Calculated properties

MoCl4 adsorbed on Mo(321) already carrying 7.2 CH3 adsorbates per square nanometre, 1.11 nm² cell by optB88-vdW//rev-vdW-DF2 (remark: the same calculation in rev-vdW-DF2 missed its lab check on clean surfaces; the layer rearranges into a higher form than its reference, and a lower one may exist; an adsorbed state may be short-lived; it may split as it lands; the search may have missed a lower arrangement of the layer) → change in adsorption energy from the clean surface (positive if weaker) 2.85 eV
reaction Hf(N(CH3)2)3Cp(NH)* + H* → Hf(N(CH3)2)2Cp(NH)* + HN(CH3)2* on Hf/N-terminated HfN(100) by RPBE//rev-vdW-DF2 (remark: this method puts whole depositions too far uphill) → reaction energy (each species adsorbed separately) -0.19 eV
amorphous gallium zinc oxide with an atomic Ga:Zn ratio of 1:2, Zn atom (bonded to 4 O; 3.92 Å from the defect) at an O vacancy (charge +2; the missing O was bonded to 1 Ga and 3 Zn; nearest metals Zn at 2.1 Å, Zn at 2.3 Å, Zn at 2.5 Å, Ga at 3.1 Å and Zn at 3.3 Å) by HSE06 on r2SCAN geometries (remark: such values missed their lab check; a learned potential made the glass; includes a lasting rearrangement of the glass; the sign means little, as η is near 1) → quadrupole coupling C_Q of ⁶⁷Zn -36.3 MHz
a-In–Ga–Zn–O with cation ratio In:Ga:Zn = 1:4:1, O atom (bonded to 1 In and 2 Ga at 1.84 to 2.19 Å), defect-free, quenched sample 4 by LAK on r2SCAN geometries (remark: such values missed their lab check; a learned potential made the glass) → quadrupole coupling C_Q of ¹⁷O 4.47 MHz
ScAl (Pm-3m), free-standing 0.49 nm thick (111) film, 5 atomic layers, both faces Al-terminated by r2SCAN meta-GGA (remark: this method missed its lab check on elements' work functions; partly reconstructed from the ideal cut; magnetic here, unlike the bulk, perhaps spuriously) → work function 3.26 eV
the second intermediate in the aqueous cleavage of the Si-O bond of Si(OSiH3)(OH)F-OSiH3 (a cluster model of SiO2) by HF with HCl, 3 further explicit waters, etchant at 1 mol/L, its parts already together, associative path; at this point: adduct by ωB97M-V/SMD//B3LYP-D4 → Si-O Wiberg bond order (bond to the leaving group) 0.41, intrinsic atomic orbital charge on the central Si 1.99 e, intrinsic atomic orbital charge on the leaving O -0.85 e
shorted MIM capacitor with a wurtzite Al0.67Sc0.33N(0001) dielectric and Pt(111) electrodes, 8 cation planes thick, ordered alloy with zigzag chains of the rarer cation, fcc Pt strained to fit the film, abrupt single-domain model, with Mo in place of the metal of the electrode's first plane at its top interface, polarized toward the top interface by RPBE on r2SCAN+rVV10 geometries (remark: the same calculation in HSE06 missed its lab check; an electrode reconstructed) → electron barrier (interface that the polarization points away from) 1.60 eV, electron barrier (interface that the polarization points toward) 1.32 eV, hole barrier (interface that the polarization points away from) 1.30 eV, hole barrier (interface that the polarization points toward) 1.57 eV
amorphous-state AlOF, ligand transfer F* + SiCl3(CH3) → Cl* + SiFCl2(CH3), which hands Cl to a top Al atom (originally bonded to 4 F and 2 O), 1.39 nm² cell by RPBE//r2SCAN+rVV10 (remark: not checked against measurements; one site of one small amorphous model; the starting site has a lower form) → adsorption energy before reaction (negative if bound) 0.24 eV, reaction energy (from the separated reactants to the separated products) -0.01 eV, reaction energy (from the separated reactants to the adsorbed products, before desorption) 0.11 eV, desorption energy of the gaseous product -0.13 eV
ScCl3/Al3Sc(111) adsorption system (Al/Sc-terminated, 5.2 C2H5/nm² preadsorbed), 1.16 nm² cell by rev-vdW-DF2 → net Bader charge on the adsorbate -0.14 e, work function change on adsorption 1.44 eV, highest harmonic wavenumber of the adsorbate 426 cm-1
Si–O bond cleavage in SiH3-OH via acid hydrolysis with H3O⁺ in water, 3 further explicit waters, etchant at 1 mol/L, associative path by DLPNO-CCSD(T)/CBS//B3LYP-D4 plus ωB97M-V/SMD solvation (remark: this method missed its lab check; probably too high, as the hydronium must stay beside the bond) → Gibbs energy barrier at 25 °C (largest rise from the reactants or any minimum reached first) 48.4 kJ/mol, log10 of the Eyring rate per bond in s⁻¹ (25 °C, 1 mol/L of etchant) 4.3
the aqueous cleavage of the Si-Si bond of Si(OH)3-Si(SiH3)2GeH3 (a cluster model of SiGe) by water, 3 further explicit waters, in pure water, associative path by ωB97M-V/SMD//B3LYP-D4 (remark: this method missed its lab check) → Gibbs energy of the reactant complex relative to the separated reactants (25 °C) 6.0 kJ/mol, Gibbs energy of the first transition state relative to the separated reactants (Si-O forms, 25 °C) 53.9 kJ/mol, Gibbs energy of the first intermediate relative to the separated reactants (adduct, 25 °C) 49.2 kJ/mol, Gibbs energy of the second transition state relative to the separated reactants (Si-Si breaks, 25 °C) 69.8 kJ/mol, Gibbs energy of the second intermediate relative to the separated reactants (with the bond broken and a new group on the center, 25 °C) 51.2 kJ/mol, Gibbs energy of the third transition state relative to the separated reactants (H transfer, 25 °C) 70.3 kJ/mol
the aqueous cleavage of the Ta-O bond of TaO(OH)2-OTaO(OH)2 (a cluster model of Ta2O5) by water, 6 further explicit waters, in pure water, hydrolysis by LC-ωPBE-D3(BJ)/SMD//B3LYP-D4 (remark: this method missed its lab check; the change with temperature is unreliable; the metal has fewer neighbors than in many solids, so may react far more easily than its film; the metal may hold too few waters; ωB97M-V's barriers on metals are below measured ones; forms with a further bridge, which can be much lower, were left out) → log10 of the Eyring rate per bond in s⁻¹ (80 °C, in pure water) 3.0, log10 of the Eyring rate per bond in s⁻¹ (160 °C, in pure water) 4.7
a-In–Ga–Zn–O with cation ratio In:Ga:Zn = 3:2:1, O atom (bonded to 2 In and 1 Ga; 3.37 Å from the defect) at an O vacancy (charge 0; the missing O was bonded to 1 In, 1 Ga and 2 Zn; nearest metals In at 1.7 Å, Zn at 1.9 Å, Zn at 2.2 Å, Ga at 2.6 Å and In at 3.6 Å) by r2SCAN meta-GGA (remark: such values missed their lab check; a learned potential made the glass; includes a lasting rearrangement of the glass) → quadrupole coupling C_Q of ¹⁷O 3.32 MHz, field-gradient asymmetry η 0.26
isolated Ga atom dissolved interstitially in an amorphous Si-rich SiN:H dielectric (H atomic fraction 13%), charge +3, Fermi level at mid-gap, mean over cells' lowest sites by PBEsol on r2SCAN geometries (remark: not checked against measurements; the glass is a bond-switching model; charge or spin leaves the guest in some cells) → solution energy (against bulk Ga) 4.60 eV, solution energy (against a free Ga atom) 1.54 eV
ZrCl4 adsorbed on single-layer MoSe2 without a substrate, coverage 0.66 per nm², intact by r2SCAN+rVV10 → deformation energy of the surface 0.00 eV, deformation energy of the adsorbate 0.02 eV, interaction energy of the deformed adsorbate and surface -0.48 eV, nonlocal dispersion term of the adsorption energy -0.35 eV, zero-point energy change on adsorption 0.01 eV, highest harmonic wavenumber of the adsorbate 419 cm-1
diamond-cubic Ge, Hg on a lattice site, at the measured lattice, charge 0, spin 1, about C3v symmetry, nucleus: Hg with 4 Ge at 2.50 to 2.57 Å, part of the defect and with the most spin by PBEsol on HSE06 geometries (remark: the ground state is unsure; probably depends on the cell's size; sensitive to the k-mesh) → net spin on the atom (in its Voronoi cell) 0.135 electrons